First-principles data

Compound  Symmetry  Functional  Result
tetragonal V4W4Mo  #139  r2SCAN meta-GGA  N_3d(E_F) of V in states/(eV·V atom) 0.95; N_5d(E_F) of W in states/(eV·W atom) 0.42; N_4d(E_F) of Mo in states/(eV·Mo atom) 0.31
orthorhombic La3CBi  #65  r²SCAN+rVV10  N_5d(E_F) of La in states/(eV·La atom) 0.88; N_4f(E_F) of La in states/(eV·La atom) 0.098; N_2p(E_F) of C in states/(eV·C atom) 0.12; N_6s(E_F) of Bi in states/(eV·Bi atom) 0.009; N_6p(E_F) of Bi in states/(eV·Bi atom) 0.15